Computed values

According to SevenNet-0 (machine-learned potential), Ba3CaN2O (space group P4/mmm) has an atomic volume of 25 Å³ per atom.

At the PET-OMAD-S (machine-learned potential) level, TiAl4 (space group I4/mmm) shows an atomic volume of 16 Å³ per atom.

According to HSE06 hybrid DFT, Pt3Cd2 (space group C2/m) has an atomic volume of 17 Å³ per atom.

According to HSE06 hybrid DFT, Bi1 Cu2 Li1 S4 (space group I-42m) has an atomic volume of 21 Å³ per atom.